[diffusion Monte Carlo on cohesion (with LDA's fixed nodes)] monoclinic Ca3Al2As4 (C2/m): DMC atomization energy per atom = 3.80 eV/atom
[diffusion Monte Carlo on cohesion (with LDA's fixed nodes)] orthorhombic Ca2SBr2 (Pnma): DMC atomization energy per atom = 4.18 eV/atom